When ordered Sn$_{0.375}$Si$_{0.125}$Ge$_{0.5}$ (space group Pmm2, orthorhombic) (external pressure of 3 GPa) is calculated with DFT-HSE06 (remark: doubtful), the calculated VBM–CBM gap is 0.23 eV. We ran N12 on Ga1 In2 Sn3 Sr2 Zn2 (space group C2, monoclinic) and found that its calculated VBM–CBM gap is 0.00 eV. When Hg1 Pb1 S1 Se1 (space group P6$_{3}$mc, hexagonal) (external pressure of 1 GPa) is calculated with DFT-HSE06, the calculated VBM–CBM gap is 1.14 eV. When As5 Ga6 In1 Sb2 (space group Imm2, orthorhombic) (external pressure of 4.5 GPa) is calculated with DFT-HSE06, the calculated VBM–CBM gap is 0.94 eV. When C1 N1 Ti1 V1 (space group R3m, rhombohedral) (external pressure of 7.5 GPa) is calculated with HISS, the calculated VBM–CBM gap is 0.00 eV. When Ge1 Lu2 S2 Si1 (space group P$\bar{4}$m2, tetragonal) is calculated with DFT-HSE06, the calculated VBM–CBM gap is 0.00 eV. We ran HISS on Cd2N2Se3S3 (space group P1) and found that its calculated VBM–CBM gap is 0.00 eV. We ran DD-RSH-CAM on Br2 Sr2 Te1 (space group R$\bar{3}$m, rhombohedral) (under uniaxial strain of +1.5% in the [0001] direction) and found that its calculated VBM–CBM gap is 4.83 eV. When CsN$_{3}$ (cesium nitride) (space group P4/mmm, tetragonal) is calculated with DD-RSH-CAM, the calculated VBM–CBM gap is 6.93 eV. When SrPtO$_{3}$ (strontium platinum oxide) (space group P6$_{3}$22, hexagonal) is calculated with r²SCAN+D3(BJ), the calculated VBM–CBM gap is 2.41 eV. We ran HSE03 on Cl2 I1 Rb1 (space group R$\bar{3}$m, rhombohedral) and found that its calculated VBM–CBM gap is 3.13 eV. When Ge1 O6 Pb1 Sc2 (space group R3, rhombohedral) is calculated with HISS, the calculated VBM–CBM gap is 4.06 eV. When CdO (space group Fm-3m) (on the lattice of CaO) is calculated with DFT-PBEsol, the calculated VBM–CBM gap is 0.00 eV. In experiments on unstrained CdO (Fm-3m), the optical gap is 2.5 eV (direct). When Al2 As2 Ga1 Sb1 (space group I$\bar{4}$m2, tetragonal) (under uniaxial strain of +2.25% in the [100] direction) is calculated with DFT-HSE06, the calculated VBM–CBM gap is 1.50 eV. We ran DFT-PBEsol on Ag1 Hg1 Na1 Se1 Si1 Te3 (space group P1, triclinic) and found that its calculated VBM–CBM gap is 0.34 eV. We ran r²SCAN0 on Sc3InN4 (space group I4/mmm) (-1% uniaxial strain along [001]) and found that its calculated VBM–CBM gap is 2.61 eV. When Al2 In3 N1 Sb4 (space group R3m, rhombohedral) is calculated with SCAN+rVV10, the calculated VBM–CBM gap is 0.00 eV. We ran HSE06+D3(BJ) on Hf$_{3}$Te$_{2}$ (hafnium telluride) (space group I4/mmm, tetragonal) (+1.5% biaxial strain in (001), no Poisson relaxation) and found that its calculated VBM–CBM gap is 0.00 eV. When the Mg-Sc-Ta compound MgSc$_{2}$Ta (space group Cmmm, orthorhombic) is calculated with DFT-r2SCAN, the calculated VBM–CBM gap is 0.00 eV. When In3GaP3As (space group Pm) (at 2 GPa) is calculated with DFT-PBEsol, the calculated VBM–CBM gap is 0.55 eV. When SrCaAu$_{2}$P$_{2}$ (strontium calcium gold phosphide) (space group Imm2, orthorhombic) is calculated with DFT-r2SCAN, the calculated VBM–CBM gap is 0.00 eV. We ran DFT-HSE06 on YAlN$_{2}$ (yttrium aluminum nitride) (space group P2/m, monoclinic) (constrained to the ScAlN$_{2}$ lattice) and found that its calculated VBM–CBM gap is 1.21 eV. We ran B3PW91 on Ga2AlBP4 (space group P-42m) (on the lattice of Ga2AlBAs4) and found that its calculated VBM–CBM gap is 1.94 eV. We ran DFT-HSE06 on VSi$_{2}$ (vanadium silicide) (space group Fddd, orthorhombic) and found that its calculated VBM–CBM gap is 0.00 eV. Experimentally, VSi2 (P6222) has a band gap of 0 eV (a metal, no gap). We ran PBE0-1/3 on ZnC$_{4}$H$_{4}$SeS$_{3}$ (space group P1, triclinic) and found that its calculated VBM–CBM gap is 4.27 eV. When SnH (tin hydride) (space group R$\bar{3}$m, rhombohedral) is calculated with CAM-B3LYP (remark: doubtful), the calculated VBM–CBM gap is 2.63 eV. We ran DFT-HSE06 on InP (indium phosphide) (biaxial ε$_{∥}$ = -0.75%, (110) plane) and found that its calculated VBM–CBM gap is 1.42 eV. When unstrained InP (F-43m) is measured, the band gap is 1.34 eV (298 K). We ran DFT-HSE06 on MnHfF$_{6}$ (manganese hafnium fluoride) (space group R$\bar{3}$, rhombohedral) and found that its calculated VBM–CBM gap is 5.94 eV. We ran DFT (LDA) on La$_{6}$Pb$_{3}$O$_{2}$ (lanthanum lead oxide) (space group I4/mmm, tetragonal) and found that its calculated VBM–CBM gap is 0.00 eV. When InAlO$_{3}$ (indium aluminum oxide) (space group Pmn2$_{1}$, orthorhombic) is calculated with DFT-HSE06, the calculated VBM–CBM gap is 3.17 eV. We ran DFT-HSE06 on In3GaAl2Sb6 (space group Cm) and found that its calculated VBM–CBM gap is 0.75 eV. We ran DFT-PBEsol on Y$_{3}$Ag$_{4}$InS$_{8}$ (yttrium silver indium sulfide) (space group C2/m, monoclinic) and found that its calculated VBM–CBM gap is 0.93 eV.